Calculated properties

The Fe_{Zr} defect in monoclinic ZrO₂ (space group P2₁/c, No. 14) (M_tot = 5 μ_B at q = -1, M_tot = 4 μ_B at q = -2) was studied in hybrid DFT (HSE06) (remark: such energies were too low in their lab check), where its vertical emission energy for radiative capture of an electron by the defect in charge state -1 equals 0.92 eV and its E_opt (vertical), electron photoionization to the conduction band from charge -2 equals 2.79 eV. The Ir_{Al} defect in wurtzite AlN (M_tot = 0 μ_B at q = +2, M_tot = 1 μ_B at q = +1) was studied in HISS (remark: such values missed their lab check), where its vertical emission energy for radiative capture of an electron by the defect in charge state +2 equals 3.88 eV, its E_opt (vertical), electron photoionization to the conduction band from charge +1 equals 5.55 eV, its vertical transition energy for radiative hole capture, initial charge state +1 equals 1.07 eV and its vertical photoionization energy for hole emission from charge state +2 equals 2.73 eV. Fᵢ-Si_{C} in 4H-SiC (space group P6₃mc, No. 186) (hexagonal C site, spin moment 1 μB in charge state 0 and 0 μB in charge state -1) was studied in HISS (remark: one charge is never the lowest (negative U); such values missed their lab check), where its vertical emission energy for radiative capture of an electron by the defect in charge state 0 equals 1.47 eV, its E_opt (vertical), electron photoionization to the conduction band from charge -1 equals 2.92 eV, its vertical transition energy for radiative hole capture, initial charge state -1 equals 0.76 eV and its vertical photoionization energy for hole emission from charge state 0 equals 2.21 eV. Within DD-r2SCAN, a Cu-on-B substitution in cubic boron nitride (total magnetic moment 1 μB for q = -1 and 0 μB for q = -2) (remark: such values missed their lab check) is found to have a vertical emission energy for radiative capture of an electron by the defect in charge state -1 of 1.97 eV, an E_opt (vertical), electron photoionization to the conduction band from charge -2 of 2.87 eV, a vertical transition energy for radiative hole capture, initial charge state -2 of 3.81 eV and a vertical photoionization energy for hole emission from charge state -1 of 4.71 eV. Fᵢ-Si_{Ga} in InGaZnO₄ (space group P2/m, No. 10) (cation-ordered cell, M = 1 μB at charge +1, M = 0 μB at charge 0, metastable structure in charge state 0) was studied in HISS (remark: the same atoms are lower as another defect; such values missed their lab check), where its vertical emission energy for radiative capture of an electron by the defect in charge state +1 equals 0.72 eV and its vertical photoionization energy for hole emission from charge state +1 equals 3.33 eV. The Ag_{Hf} defect in ordered Hf₀.₅Zr₀.₅O₂ (space group Pc, No. 7) (total spin moment of 2 μB in the +1 charge state and 1 μB in the 0 charge state, with a metastable structure in the 0 charge state) was studied in DD-r2SCAN (remark: the same atoms are lower as another defect; such values missed their lab check), where its vertical emission energy for radiative capture of an electron by the defect in charge state +1 equals 4.08 eV. The Ni_{Y} defect in cubic Y₂O₃ (Y site with 6 O ligands, mean bond length 2.28 Å, net spin moment 1 μB when the charge is 0 and 2 μB when it is -1) was studied in DFT (r2SCAN) (remark: such energies were too low in their lab check), where its vertical emission energy for radiative capture of an electron by the defect in charge state 0 equals 2.23 eV and its E_opt (vertical), electron photoionization to the conduction band from charge -1 equals 4.51 eV. The Sb_{La} defect in A-La₂O₃ (total spin moment of 1 μB in the -1 charge state and 0 μB in the -2 charge state, with a metastable structure in the -2 charge state) was studied in HISS (remark: one charge is never the lowest (negative U); the host also self-traps holes; such values missed their lab check), where its vertical transition energy for radiative hole capture, initial charge state -2 equals 3.09 eV and its vertical photoionization energy for hole emission from charge state -1 equals 5.72 eV. Sb on Si's site next to interstitial C in diamond cubic Si (space group Fd-3m) (net spin 0 μB at charge +1 and 1 μB at charge 0) was studied in hybrid DFT (HSE06) (remark: such energies were too low in their lab check), where its vertical emission energy for radiative capture of an electron by the defect in charge state +1 equals 0.37 eV, its E_opt (vertical), electron photoionization to the conduction band from charge 0 equals 0.66 eV, its vertical transition energy for radiative hole capture, initial charge state 0 equals 0.48 eV and its vertical photoionization energy for hole emission from charge state +1 equals 0.77 eV. The Al_{Ge} defect in quartz-type GeO₂ (M_tot = 1 μ_B at q = 0, M_tot = 0 μ_B at q = -1) was studied in hybrid DFT (HSE06) (remark: such energies were too low in their lab check), where its vertical emission energy for radiative capture of an electron by the defect in charge state 0 equals 2.80 eV, its E_opt (vertical), electron photoionization to the conduction band from charge -1 equals 4.92 eV, its vertical transition energy for radiative hole capture, initial charge state -1 equals 0.66 eV and its vertical photoionization energy for hole emission from charge state 0 equals 2.79 eV. Within DD-r2SCAN, the Fe_{Ti} defect in rutile TiO₂ (space group P4₂/mnm, No. 136) (M_tot = 4 μ_B at q = +2, M_tot = 3 μ_B at q = +1) (remark: one charge is never the lowest (negative U); the spin is unsure; depends on the cell's size; such values missed their lab check) is found to have a vertical emission energy for radiative capture of an electron by the defect in charge state +2 of 2.03 eV. V_{O}-Y_{Hf} in baddeleyite-type HfO₂ (on O bonded to 3 Hf at 2.08 Å on average, magnetization 0 μB per cell at charge +1 and 1 μB per cell at charge 0, not the lowest-energy form at charge 0) was studied in hybrid DFT (HSE06) (remark: the host also self-traps holes; such energies were too low in their lab check), where its vertical transition energy for radiative hole capture, initial charge state 0 equals 2.63 eV and its vertical photoionization energy for hole emission from charge state +1 equals 5.24 eV.